Calculated properties

1. BiMnO₄ (I4₁md): r2SCAN+U 3d orbital population per Mn atom (occupied states) 4.9, Mn 3d-band center vs. EF (occupied states) -4.12 eV, 6s orbital population per Bi atom (occupied states) 1.1, Bi 6s-band center vs. EF (occupied states) -10.16 eV, 6p orbital population per Bi atom (occupied states) 1.1, Bi 6p-band center vs. EF (occupied states) -5.49 eV
2. Mg₃Ru (Pmmn): DFT (r2SCAN) 4d orbital population per Ru atom (occupied states) 8.2, Ru 4d-band center vs. EF (occupied states) -1.45 eV
3. TlEu₂S₃ (P3̄m1): r2SCAN+rVV10 6s orbital population per Tl atom (occupied states) 1.9, Tl 6s-band center vs. EF (occupied states) -4.14 eV, 6p orbital population per Tl atom (occupied states) 0.9, 5d orbital population per Eu atom (occupied states) 1.6, 4f orbital population per Eu atom (occupied states) 6.6, Eu 4f-band center vs. EF (occupied states) -0.59 eV
4. La₄Bi₂O (I4/mmm): r2SCAN+rVV10 5d orbital population per La atom (occupied states) 2.1, La 5d-band center vs. EF (occupied states) -1.96 eV, 4f orbital population per La atom (occupied states) 0.2, La 4f-band center vs. EF (occupied states) -2.34 eV, 6s orbital population per Bi atom (occupied states) 1.6, Bi 6s-band center vs. EF (occupied states) -10.97 eV